Simulation summary

| crystal | symmetry | case | theory | remark | result | expt. |
|---|---|---|---|---|---|---|
| 18R-ZnS | R3m | - | r²SCAN | doubtful: it includes the strain energy of another functional's geometry | formation energy -0.98 eV per atom | ZnS (zincblende, F-43m): formation enthalpy = -206 kJ/mol (298.15 K) |
| I3 K1 Sr1 | Pm-3m, #221 | at 1.5 GPa | GGA-PBE | - | lattice constant a 6.248 Å; density 3.454 g/cm³; mean distance to the nearest neighbour 3.383 Å; mean distance from the Sr site to its 6 nearest neighbours 3.124 Å | - |
| GaAlN2 | Pmc21 | -1% uniaxial strain along [010] | r²SCAN | - | static dielectric constant 8.9 | - |
| L12 Fe3Pd | Pm-3m, #221 | spins ferromagnetic | GGA-PBEsol | - | magnetic moment 2.07 μB per atom | - |
| Mo2 Nb1 Re1 S8 | P3m1, #156 | - | PBE+D3(BJ) | - | volume 17.5 Å³ per atom | - |
| Al7 Pd3 | Im-3m, #229 | - | GGA-PBE | doubtful: it includes the strain energy of another functional's geometry | formation energy -0.53 eV per atom | - |
| Nb1 O6 Sc2 Sr1 | R32, #155 | - | MACE-MPA-0 (machine-learned potential) | - | lowest optical phonon at the zone centre (negative if imaginary) -261.9 cm⁻¹ | - |
| C1 Ge1 Sn1 Ta1 | P3m1, #156 | - | r²SCAN | - | density of states within about 0.2 eV of the Fermi level 0.461 states/eV per atom | - |